Simulation summary

PBEsol predicts that Sn on the Cu site (site 1 of 2) in tetragonal Cu3AsS4 (I-42m, tetragonal) (site fraction 1/12) has a ΔE_sub of 0.87 eV. HSE06 gives Se on the S site (site 2 of 2) in triclinic SnZnAg2S3Te (P1, triclinic) (site fraction 1/15) (remark: doubtful: it includes the strain energy of another functional's geometry) a ΔE_sub of 0.03 eV. PBEsol gives Pd substituting for Au (site 2 of 5) in TiAu9 (C2/m) (1 in 27) a ΔE_sub of -0.41 eV. r2SCAN+rVV10 predicts that Y on the Te site (3-fold site) in beta-diarsenic tritelluride (site fraction 1/21) has a ΔE_sub of -2.06 eV. SevenNet-l3i5 (machine-learned potential) gives Li on the Ni site in tetragonal NiPtRh2 (P4/mmm, tetragonal) (site fraction 1/8) a ΔE_sub of -0.68 eV. SOGGA11 gives Sb substituting for Cr in WCrMn4 (F-43m) (1 in 4) a ΔE_sub of 0.73 eV. TM gives La on the Ca site in orthorhombic Cu2CaO3 (Pmmn, orthorhombic) (site fraction 1/8) (remark: doubtful: it includes the strain energy of another functional's geometry) a ΔE_sub of -1.51 eV. r²SCAN predicts that Se on the As site (site 2 of 2) in monoclinic Ga7PAs2Sb4 (Cm, monoclinic) (site fraction 1/6) (remark: doubtful) has a ΔE_sub of 0.14 eV. MACE-MPA-0 (machine-learned potential) gives Pd on the Ti site in anatase (titanium(IV) oxide) (site fraction 1/10) a ΔE_sub of 8.91 eV. r²SCAN gives N substituting for C in Si2C (I41/amd) (1 in 10) a ΔE_sub of 0.34 eV. r²SCAN gives Al on the Sn site in trigonal Sn2LaBa3O9 (P-3m1, trigonal) (site fraction 1/4) a ΔE_sub of -1.08 eV. vdW-DF-C09 gives Cu on the Pd site (6-fold site) in trigonal TlPd2Se3 (P-3m1, trigonal) (site fraction 1/12) (remark: doubtful: it includes the strain energy of another functional's geometry) a ΔE_sub of 0.87 eV. r²SCAN gives Sc substituting for Ti (next to 12 Nb and 2 Ti) in Ti3Nb13 (Amm2) (1 in 6) a ΔE_sub of 0.37 eV. rVV10 gives Si on the Ti site in 1T-titanium disulphide (P-3m1, trigonal) (site fraction 1/9) a ΔE_sub of 2.98 eV. r²SCAN gives Ru on the Fe site (site 1 of 2) in beta-iron disilicide (site fraction 1/8) a ΔE_sub of -0.56 eV. PBEsol gives Ni on the Si site in hexagonal Fe5Si3 (P63/mcm, hexagonal) (site fraction 1/12) a ΔE_sub of 1.90 eV.